Calculated properties

1. two-atom system of uncharged Re and Tl in free space, Φ = V/V$_C$, with V$_C$ the bare-nucleus Coulomb repulsion, lowest electronic state found: scalar-relativistic r²SCAN (remark: not checked against measurements) screening function (1 Å apart) 0.00395, screening function (1.1 Å apart) 0.00277
2. two-atom system of uncharged Re and Ir in free space, Φ = V/V$_C$, with V$_C$ the bare-nucleus Coulomb repulsion, lowest electronic state found: scalar-relativistic r²SCAN (remark: not checked against measurements; lacks spin-orbit coupling, which matters here) screening function (1.1 Å apart) 0.00233, screening function (1.2 Å apart) 0.00153, screening function (1.3 Å apart) 0.000979, screening function (1.4 Å apart) 0.000603, screening function (1.5 Å apart) 0.000348, screening function (1.6 Å apart) 0.000177